| crystal | space group | theory | valence band effective density of states N<sub>v</sub> at 300 K [cm⁻³] | ΔE to next VB (same spin) [eV] | splitting between the highest spin-up and highest spin-down valence states [eV] |
|---|---|---|---|---|---|
| YbRhF<sub>6</sub> | #225 | r2SCAN | 2.4e+21 | 0.00 | 0.04 |
| BaMnF<sub>6</sub> | #166 | r²SCAN+U | 4.3e+20 | 0.17 | 0.08 |
| HoMnO<sub>3</sub> | #185 | r²SCAN+U | 3.3e+20 | 0.00 | 0.47 |
| Ra<sub>2</sub>CoB<sub>6</sub>O<sub>12</sub> | #148 | r²SCAN+U | 4.6e+20 | 0.03 | 0.37 |
| Li<sub>2</sub>La<sub>3</sub>CmSb<sub>2</sub>O<sub>12</sub> | #1 | r2SCAN | 7.8e+20 | 0.02 | 0.52 |
| Cs<sub>2</sub>LaPuS<sub>4</sub> | #10 | r²SCAN+rVV10 | 1.3e+20 | 0.00 | 1.59 |
| NaBaMnCl<sub>6</sub> | #5 | r²SCAN+U+rVV10 | 6.7e+20 | 0.41 | 0.51 |
| CrV<sub>2</sub>O<sub>6</sub> | #7 | r²SCAN+U | 4.5e+20 | 0.00 | 1.03 |